Simulation summary

| Formula | Space group | Case | Method | A_iso(¹³C) [MHz] | Anisotropic ¹³C HFC A_aniso (A∥ = A_iso + 2A_aniso) [MHz] | Integrated spin magnetization in the atom's Voronoi volume [electrons] |
|---|---|---|---|---|---|---|
| 3C-SiC | F-43m | Al on Si's site next to B on Si's site, 3C polytype, charge -1, spin 1/2, about Cs symmetry, nucleus: C with 1 B at 1.69 Å, 2 Si at 1.89 Å and 1 Al at 2.12 Å, with the most spin | PBEsol on HSE06 geometries | 23.6 | 27.0 | 0.284 |
| diamond (C) | - | substitutional Hg impurity, charge -1, spin 1/2, about C3v symmetry, nucleus: C with 4 C at 1.54 to 1.57 Å, 4.7 Å from the atom with the most spin, mean of 3 alike | DD-PBE0 on HSE06 geometries | 7.74 | 0.63 | 0.006 |